Simulation summary

crystal & space group & theory & formation enthalpy [eV per atom] \\
\hline
TlScF$_{4}$ & C2/c & r²SCAN+rVV10 & -3.5 \\